gas-phase reaction Mg(iPrCp)2 → Mg(iPrCp) + iPrCp by PBE0-D3(BJ) (remark: not checked against measurements) => bond strength as the dissociation enthalpy at T = 298 K 323.3 kJ/mol, reaction entropy change at 298 K, 1 bar 219 J/(mol K)
free pair of neutral fluorine and cesium atoms, lowest potential curve found, separated-atom asymptote set to zero by scalar-relativistic PBE0 (remark: not checked against measurements) => V(r = 1.1 Å) 45.73 eV, V(r = 1.2 Å) 26.94 eV, V(r = 1.3 Å) 15.51 eV, V(r = 1.4 Å) 8.392 eV, V(r = 1.5 Å) 3.786 eV, V(r = 1.6 Å) 0.695 eV
pristine TiN(100), reaction [C4H9S]* + HfCl4 → Cl* + [C4H9S]HfCl3 at a full inhibitor layer of butanethiol (bound by BuSH → C4H9S* + ½ H2; 5.6 per nm²), less one molecule per cell,, 1.78 nm² supercell, gas pressure 10 Pa by transition-state theory on rev-vdW-DF2//r²SCAN+rVV10 (remark: not checked against measurements; from a constrained structure, not a true saddle; in the adsorbed product the ligand only bridges to the surface; other bonds change too; the constraint may raise the top; the products lie above the transition state; the reference layer relaxed to a lower form; with estimated vibrations) => decadic logarithm of the reverse reaction rate constant, k in s⁻¹, at 250 °C 8.7
substitutional S on the Al site at the Σ5(210)[001] symmetric tilt grain boundary of CsCl-type RuAl, 2.51 at/nm² of solute by DFT-r2SCAN => shortest S-Ru contact 2.28 Å, shortest S-Al contact 2.74 Å, expansion normal to the boundary relative to the clean boundary 0.00 Å